According to RPBE on rescaled r2SCAN geometries, the N_i-O_i defect pair in Al2Cu (I4/mcm) (θ-phase supercell with 96 lattice sites) (remark: not checked against measurements; only an order of magnitude, with no vibrational entropy) has an equilibrium log₁₀[c_pair/(c_1 c_2)] in dilute solution at 100 °C (c_1 and c_2 for unpaired atoms, all concentrations per host atom) of 3.4 and an equilibrium log₁₀[c_pair/(c_1 c_2)] in dilute solution at 400 °C (c_1 and c_2 for unpaired atoms, all concentrations per host atom) of 2.2.